DFT results

We ran r2SCAN on Na10LiCuAs4 in P2/m (remark: doubtful: it includes the strain energy of another functional's geometry) and found that its energy of mixing from Na5CuAs2 and Na5LiAs2 in the R-3m structure is 1.879 meV/atom.